r2SCAN+U predicts that RbCr3O5 in C2/m has a net magnetic moment μ of 0.33 μB per atom.
r2SCAN+rVV10 gives EuCl2 in Pnma a net magnetic moment μ of 2.33 μB per atom.
r2SCAN gives NiPdRhS4 in Imma a net magnetic moment μ of 0.00 μB per atom.
r2SCAN+rVV10 predicts that Cs3Ce2ScS6 in C2/m has a net magnetic moment μ of 0.17 μB per atom.